Computed values

formula; space group; theory; ρλ along the worst axis [×10⁻¹⁶ Ω m²]
Ni5GeSe2; I4/mmm; r2SCAN+rVV10; 231